Calculated properties

| crystal | system | observed | method | remark | result |
|---|---|---|---|---|---|
| crystalline Ir₃Zr on amorphous ZrO₂, interfacial oxygen 2 nm⁻² | - | - | r²SCAN with HSE06 band edges | a learned potential made the glass; doubtful | Schottky barrier height for holes 3.37 eV |
| Fm-3m Ac(110) on C2/c PaCl5(110) | - | - | r²SCAN+rVV10 with HSE06 band edges | this method failed a lab check: a barrier's change between two metals on one substrate | Schottky barrier height for electrons 0.43 eV; Schottky barrier height for holes 3.07 eV |
| P3̄m1 ZrTe₂ (0001)/I4̄2d SiO₂ (001) contact | - | - | r²SCAN+rVV10 with HSE06 band edges | this method failed a lab check: a barrier's change between two metals on one substrate | Schottky barrier height for electrons 2.62 eV; Schottky barrier height for holes 5.20 eV |
| TiAl2 on GaN(10-10) | - | - | r²SCAN with HSE06 band edges | this method failed its lab check | Schottky barrier height for electrons 0.72 eV; Schottky barrier height for holes 2.44 eV |
| PtSn/Ge (001) contact | - | - | r²SCAN with HSE06 band edges | this method failed its lab check | Schottky barrier height for electrons 0.68 eV; Schottky barrier height for holes -0.03 eV |
| Pnma NiSi(001) on Aea2 Si2CN4(100) | - | - | r²SCAN+rVV10 | - | minimum atom–atom distance between film and substrate 1.74 Å; dipole potential step across the interface -0.46 eV |
| Fm3̄m ZrN (100)/Pn3̄m SiC₂N₄ (100) contact | - | - | r²SCAN+rVV10 with HSE06 band edges | this method failed a lab check: a barrier's change between two metals on one substrate | Schottky barrier height for electrons 3.60 eV; Schottky barrier height for holes 1.96 eV |
| Rh (111) deposited on RhSi (001) (FeSi structure) | - | - | r²SCAN+rVV10 | - | film–substrate separation 1.86 Å |
| P2₁/m Ta₂Se₃ (101̄)/Im3̄m Ta (100) interface | - | - | r²SCAN+rVV10 | - | work per unit area to separate the interface into two free surfaces 2.08 J m⁻²; minimum atom–atom distance between film and substrate 2.57 Å; work function of Ta₂Se₃ minus that of Ta 0.63 eV |
| P-4m2 Ga2AsP(100) [zincblende (110)] on F-43m CuBr(110) | - | - | r²SCAN+rVV10 | - | reversible work per unit area to separate the interface into two free surfaces 1.13 J m⁻²; d_min across the interface 2.18 Å; potential energy step across the interfacial dipole layer -0.02 eV |
| interfacial tin impurity on silicon lattice sites, TiSi(101) on Si(001) | areal density 1.69 × 10¹⁴ cm⁻² | - | DFT-HSE06 | an idealized interface; the same calculation in r2SCAN failed its lab check | total energy with the impurity replacing Si in the interior of Si minus that with it at the main interface site 0.34 eV; energy for Si-site substitution in the third atomic layer of Si with respect to the main interfacial site 0.24 eV; E(Si site, 2nd atomic layer of Si) − E(main interface site) 0.21 eV; impurity energy on the Si sublattice in the first atomic plane of TiSi, referenced to the principal interfacial site 0.00 eV; site energy when replacing silicon in the interior of TiSi, with the main interface site taken as zero 1.55 eV |
| Y_Ti at the TiSi(101)/Si(001) interface | areal density 1.69 × 10¹⁴ cm⁻² | - | DFT-r2SCAN | another sort of site lies lower; an idealized interface; this method failed its lab check | energy of an interstitial in Si away from the interface, relative to the main interface site 3.33 eV; substitutional impurity energy in the first atomic plane of silicon, referenced to the principal interfacial site -0.14 eV; impurity energy on the Ti sublattice in the first atomic plane of TiSi, referenced to the principal interfacial site 0.00 eV; E_rel (Ti site, TiSi atomic layer 2, main interface site = 0) 0.83 eV; E(Ti site, TiSi atomic layer 3) − E(main interface site) 0.25 eV; site energy when replacing titanium in the interior of TiSi, with the main interface site taken as zero 0.39 eV |
| I4/mmm KAgO(101) on P63mc AlN(11-20) | - | - | r²SCAN+rVV10 with HSE06 band edges | - | barrier height for holes going from KAgO to AlN 1.02 eV; barrier height for electrons going from AlN to KAgO -1.67 eV |
| W_Ni at the NiSi(100)/Si(111) interface | areal density 1.3 × 10¹⁴ cm⁻² | - | DFT-r2SCAN | the contact is strongly strained; an idealized interface; this method failed its lab check | impurity segregation energy (interface minus bulk NiSi) -0.72 eV |
| Ta₃B₄/CdS (101̄0) contact | - | - | DFT-r2SCAN | - | interfacial energy σ 1.72 J m⁻² |
| CoGa on β-Ga2O3(001) | - | - | DFT-r2SCAN | - | interfacial energy σ 0.97 J m⁻² |
| I4/mcm V₅Si₃ (100)/Pa3̄ MgSe₂ (100) interface | - | - | r²SCAN+rVV10 | - | minimum atom–atom distance between film and substrate 2.40 Å; dipole potential step across the interface -0.41 eV |
| Fm3̄m Cu (100)/P4mm PbTiO₃ (100) interface | - | - | r²SCAN+rVV10 | this method failed a lab check: work of separation | work per unit area to separate the interface into two free surfaces 1.35 J m⁻² |
| Al in place of Ge or Si at the interface of Si0.75Ge0.25 on Si(110) | 1.19×10¹⁴ per cm² | - | DFT-r2SCAN | the alloy is an ordered stand-in | impurity energy at the interface relative to the Si interior -0.15 eV; impurity segregation energy (interface minus bulk Si₀.₇₅Ge₀.₂₅) 0.02 eV; E(impurity in Si₀.₇₅Ge₀.₂₅) − E(impurity in Si) -0.17 eV |
| P21/m NbSe3(10-1) on Cmcm TiSi2(021) | - | - | r²SCAN+rVV10 | - | work per unit area to separate the interface into two free surfaces 0.56 J m⁻²; minimum atom–atom distance between film and substrate 2.51 Å; work function of NbSe₃ minus that of TiSi₂ -0.16 eV |
| WSi₂/GaSb (110) contact | - | - | DFT-r2SCAN | - | interfacial energy σ 1.89 J m⁻² |
| bilayer with PtSeS on top of MoₓW₁₋ₓTe₂ (x = 0.25) | - | - | r²SCAN+rVV10 with HSE06 band edges | this method failed a lab check: barrier for holes | barrier height for holes going from Mo₀.₂₅W₀.₇₅Te₂ to PtSeS 1.735 eV |
| NiAs₂/6H-SiC (0001̄) contact | - | - | DFT-r2SCAN | - | interfacial energy σ 1.80 J m⁻² |
| PdBi2 on AlGaN2(0001) | - | - | DFT-r2SCAN | - | interfacial energy σ 1.64 J m⁻² |
| Pnma Cr₃C₂ (001)/Pa3̄ RuS₂ (100) interface | - | - | r²SCAN+rVV10 | this method failed a lab check: work of separation | work per unit area to separate the interface into two free surfaces 3.34 J m⁻² |
| Fm3̄m ErAs (100)/F4̄3m InAs (100) interface | - | - | r²SCAN+rVV10 | - | minimum atom–atom distance between film and substrate 2.68 Å; dipole potential step across the interface -0.33 eV |
| Co (0001) deposited on PdSi (011) (MnP structure) | - | - | r²SCAN+rVV10 | this method failed its lab check | reversible work per unit area to separate the interface into two free surfaces 3.31 J m⁻²; effective work of adhesion min(W_sep, 2γ_metal) 3.31 J m⁻²; Young contact angle θY 72 deg |
| Ti (0001) deposited on LiTaO₃ (101̄0) (lithium niobate structure) | - | - | r²SCAN+rVV10 with HSE06 band edges | - | Schottky barrier height for electrons 0.72 eV |
| Cmcm VB (010)/P4/nmm SnO (001) contact | - | - | r²SCAN+rVV10 with HSE06 band edges | this method failed a lab check: a barrier's change between two metals on one substrate | Schottky barrier height for electrons 0.20 eV; Schottky barrier height for holes 0.05 eV |
| SrHfO₃–NaTaO₃ heterointerface, strained to BaTi₀.₇₅Ge₀.₂₅O₃ (001) | - | - | a dielectric-dependent hybrid + spin-orbit coupling | this method failed a lab check: barrier for electrons | barrier height for electrons going from SrHfO₃ to NaTaO₃ -1.962 eV |
| I4̄2d CuAlSe₂ (101)/I4̄2d CuInS₂ (101) interface | - | - | r²SCAN+rVV10 | - | reversible work per unit area to separate the interface into two free surfaces 1.38 J m⁻²; d_min across the interface 2.25 Å; potential energy step across the interfacial dipole layer -0.19 eV |
| P4̄m2 AlInP₂ (001) [zincblende (100)] on a F4̄3m GaAs (100) substrate, coincidence cell 2 | - | the interface of GaAs with In0.5Al0.5P: valence band offset = 0.62 eV (GaAs's edge is the higher), conduction band offset = 0.31 eV (In0.5Al0.5P's edge is the higher) | r²SCAN+rVV10 with dielectric-dependent hybrid r²SCAN band edges | not checked against measurements | barrier height for holes going from AlInP₂ to GaAs -0.71 eV; barrier height for electrons going from GaAs to AlInP₂ 0.31 eV |